With Boltzmann transport with scattering in proportion to the density of states (r²SCAN's bands fitted to HSE06's, with spin-orbit coupling), we obtain for AgAlSi2As4 [I-4] (temperature: 600, bands: hse06, doping: 19) a Seebeck coefficient with 10¹⁹ electrons per cm³ at 600 K, with scattering in proportion to the density of states of -206 μV/K and a Seebeck coefficient with 10¹⁹ holes per cm³ at 600 K, with scattering in proportion to the density of states of 323 μV/K.

With Boltzmann transport with scattering in proportion to the density of states (r²SCAN's bands fitted to HSE06's, with spin-orbit coupling), we obtain for SrNiO3 (strontium nickelate) [R32] (temperature: 600, bands: hse06, doping: 19) a Seebeck coefficient with 10¹⁹ electrons per cm³ at 600 K, with scattering in proportion to the density of states of -511 μV/K and a Seebeck coefficient with 10¹⁹ holes per cm³ at 600 K, with scattering in proportion to the density of states of 572 μV/K.